* β-Si3N4(0001) surface terminated with 6.0 Si-H and 6.0 NH groups per nm², reaction N-H* + RuCp2 → N-Ru(C5H5)* + CpH (RuCp2 = bis(cyclopentadienyl)ruthenium), 1.50 nm² supercell: r2SCAN+rVV10 (remark: other bonds change too) length of the new Ru-N bond in the product 1.98 Å